Compound	Symmetry	Case	Method	Energy of formation with atoms fixed at their unrelaxed positions [eV]	Change in total magnetic moment [μB]
spinel MnCr2S4	Fd-3m	neutral S vacancy, S-rich	r²SCAN	4.11	2